Computed values

* orthorhombic palladium monosilicide, point defect As_{Si}, 1 in 16: PBEsol near-Fermi-level density of states (DOS, window half-width ≈ 0.4 eV) 0.292 states/eV per atom
* LaScNi10 in Pmmm: PBEsol near-Fermi-level density of states (DOS, window half-width ≈ 0.4 eV) 1.196 states/eV per atom, spin polarization near EF -24.36 %, max. atomic spin moment ms 0.374 μB
* MgAgSn in I4/mmm, neutral Mg vacancy, 30-atom cell: HSE06 near-Fermi-level density of states (DOS, window half-width ≈ 0.4 eV) 0.320 states/eV per atom
* In2AgMnSe4 in I-42m, No. 121: PBEsol near-Fermi-level density of states (DOS, window half-width ≈ 0.4 eV) 0.316 states/eV per atom, spin polarization near EF -52.01 %, max. atomic spin moment ms 3.920 μB
* Al9Ag2Ti in P4/mmm, No. 123, point defect V_{Al}^0 (site 2 of 4), 48-atom cell: r2SCAN near-Fermi-level density of states (DOS, window half-width ≈ 0.4 eV) 0.400 states/eV per atom
* LaAl3Si in I4mm, Ga substituting for Al (5-fold site), 1 in 15: LAK near-Fermi-level density of states (DOS, window half-width ≈ 0.4 eV) 0.389 states/eV per atom
* SnTi4N2O in P-6m2, No. 187: LDA near-Fermi-level density of states (DOS, window half-width ≈ 0.4 eV) 0.530 states/eV per atom
* Ca2Ir3AuGe4 in P-4m2: r2SCAN near-Fermi-level density of states (DOS, window half-width ≈ 0.4 eV) 0.528 states/eV per atom
* HfMoS2Te2 in P-6m2: rev-vdW-DF2 near-Fermi-level density of states (DOS, window half-width ≈ 0.4 eV) 0.493 states/eV per atom
* Sn2Ni5Pt in I4/mmm, No. 139, point defect Pb_{Sn}, 1 in 8: r2SCAN near-Fermi-level density of states (DOS, window half-width ≈ 0.4 eV) 0.690 states/eV per atom
* Zn6Zr5Y in Immm, No. 71, point defect Zn_{Zr}^0 (site 2 of 3), 24-atom cell: r²SCAN+SOC near-Fermi-level density of states (DOS, window half-width ≈ 0.4 eV) 0.602 states/eV per atom
* La2CuO4 in Cmce, K substituting for La, 1 in 8: HSE06 near-Fermi-level density of states (DOS, window half-width ≈ 0.4 eV) 0.086 states/eV per atom
* Pt2Sn2TaSe10 in P-3m1, No. 164, point defect Ta_{Pt}^0, 45-atom cell: rVV10 near-Fermi-level density of states (DOS, window half-width ≈ 0.4 eV) 0.343 states/eV per atom
* TaPd6Zn in P4/mmm, neutral Zn vacancy, 32-atom cell: r2SCAN near-Fermi-level density of states (DOS, window half-width ≈ 0.4 eV) 0.589 states/eV per atom
* NbTa2TiC4 in P4/mmm, No. 123: TPSS near-Fermi-level density of states (DOS, window half-width ≈ 0.4 eV) 0.321 states/eV per atom
* MoV2Si in P4_2/mmc, No. 131: HSE06 near-Fermi-level density of states (DOS, window half-width ≈ 0.4 eV) 0.456 states/eV per atom, arithmetic mean of the Voigt and Reuss shear moduli 129.9 GPa, E_Hill 329.7 GPa, elastic constant C11 453.4 GPa, elastic constant C12 130.8 GPa, elastic constant C13 132.3 GPa